First-principles data

Calculations on the (10-10) facet of ScCuGe (scandium copper germanide) (space group P-62m, no. 189) (t_film = 16.7 Å) with r2SCAN yield a surface energy of 1.8 J/m².
Calculations on silicon on the aluminum site (Si_Al) in Ca2AlO4 (calcium aluminum oxide) (space group I4/mmm, no. 139) (1 out of 5) with HSE06 yield a density of states within about 0.4 eV of the Fermi level of 0.522 states/eV per atom.
With r2SCAN, we obtain for Fe substituting for Ru in Ru2AlSi (space group P4/mmm) (1 in 16) a lattice constant a of 2.926 Å, a lattice constant c of 5.892 Å, a mean distance from the doped site to its 14 nearest neighbours of 2.679 Å and a change in volume per atom of -0.807 %.
With PET-OMat-S (machine-learned potential), we obtain for the (001) facet of Fe6AlSi5 (iron aluminum silicide) (space group Immm, no. 71) (t_film = 11.7 Å) a surface energy of 1.9 J/m².
Calculations on the (001) facet of Y2NiN2 (yttrium nickel nitride) (space group I4/mmm, no. 139) (t_film = 11.9 Å) with LDA yield a work function of 2.8 eV.
Calculations on the (001) facet of YAgSi (yttrium silver silicide) (space group Pnma, no. 62) (t_film = 11.9 Å) with r2SCAN yield a surface energy of 1.6 J/m².
With r2SCAN, we obtain for the Nb-Rh compound Nb4Rh (space group R-3m, no. 166) a lattice constant a of 4.606 Å and a lattice constant c of 13.92 Å.
Calculations on a neutral tin-on-lead antisite (Sn_Pb) (site 2 of 4) in Pb2S2SnTe (space group P3m1, no. 156) (36 atoms per supercell, pure elements as reference) with rMS-RPBEl (remark: doubtful: it includes the strain energy of another functional's geometry) yield a formation energy of 0.2 eV.
With PET-MAD-S 1.6 (machine-learned potential), we obtain for Ti8Cd3Cu (space group C2/m) a volume of 17 Å³ per atom.
With PBEsol, we obtain for the (110) surface of Ba2MgAu (space group P4/mmm) (11.4 Å film) a surface energy of 0.4 J/m².
With PBEsol+DMFT, we obtain for the Mo-Al compound MoAl (space group Fd-3m, no. 227) a largest lasting moment of a d shell in the paramagnet of 0.035 μB and a largest instantaneous moment of a d shell of 1.726 μB.
With HSE06, we obtain for the (110) facet of Y-Pt-In compound Y4PtIn3 (space group P4/mmm, no. 123) (t_film = 5.0 Å) a density of states within about 0.2 eV of the Fermi level of 0.664 states/eV per atom.
With SCAN+rVV10, we obtain for neutral xenon in an interstitial position (Xe_i) in Ca2Ir3AuGe4 (calcium iridium gold germanide) (space group P-4m2, no. 115) (30-atom supercell) a density of states within about 0.4 eV of the Fermi level of 0.408 states/eV per atom.
With r2SCAN, we obtain for HfMo2O18TiW2 (space group I4mm, no. 107) a formation energy of -2.1 eV per atom.
With HSE06, we obtain for a neutral ruthenium-on-lithium antisite (Ru_Li) in LiCa2RuO6 (lithium calcium ruthenium oxide) (space group P2_1/c, no. 14) (40 atoms per supercell, pure elements as reference) (remark: doubtful: it includes the strain energy of another functional's geometry) a formation energy of -3.7 eV.
Calculations on the (101) facet of Ru-Co-Cu-Al compound Ru2CoCuAl2 (space group P4/mmm, no. 123) (t_film = 8.3 Å) with HISS yield a density of states within about 0.2 eV of the Fermi level of 0.478 states/eV per atom.